{"compound": "tetragonal copper zinc germanium sulfide (103)/tetragonal copper indium sulfide (103) interface, fit 2", "method": "r2SCAN+rVV10 with HSE06 band edges", "valence band offset E_v(film) − E_v(substrate) [eV]": 0.0684, "conduction band offset E_c(film) − E_c(substrate) [eV]": 0.542}
{"compound": "monoclinic BaCaGeS4", "space_group": "P2_1/m", "method": "HSE06 with spin-orbit coupling where it matters, at 300 K", "electron density-of-states effective mass (HSE06) [m₀]": 0.82}
{"compound": "rhombohedral germanium telluride (11-20)/cubic gallium antimonide (110) interface", "method": "r2SCAN+rVV10 with HSE06 band edges", "valence band offset E_v(film) − E_v(substrate) [eV]": -0.0537, "conduction band offset E_c(film) − E_c(substrate) [eV]": 0.0373}
{"compound": "cubic potassium selenide (111) on rhombohedral In6WO12(0001)", "method": "r2SCAN+rVV10", "ideal work of separation (W_sep) [J/m2]": 0.493, "minimum distance across the interface d_min [Å]": 2.67, "interface dipole Δ [eV]": -2.24}
{"compound": "monoclinic Zn3Mo2O9(001) on tetragonal dysprosium oxytelluride (102)", "method": "r2SCAN+rVV10", "ideal work of separation (W_sep) [J/m2]": 1.28, "minimum distance across the interface d_min [Å]": 1.91, "interface dipole Δ [eV]": 0.962}
{"compound": "orthorhombic barium metasilicate (001)/rhombohedral praseodymium aluminate (10-11) interface", "method": "r2SCAN+rVV10 with HSE06 band edges", "remark": "4f levels left out", "valence band offset E_v(film) − E_v(substrate) [eV]": 0.405, "conduction band offset E_c(film) − E_c(substrate) [eV]": 1.42}
{"compound": "cubic HoMg(110) on cubic SiGe(110)", "method": "r2SCAN+rVV10", "minimum distance across the interface d_min [Å]": 2.74, "interface dipole Δ [eV]": -1.14}
{"compound": "cubic magnesium germanide (110) on trigonal CuScS2(11-20)", "method": "r2SCAN+rVV10", "ideal work of separation (W_sep) [J/m2]": 1.14, "minimum distance across the interface d_min [Å]": 2.38, "interface dipole Δ [eV]": -0.102}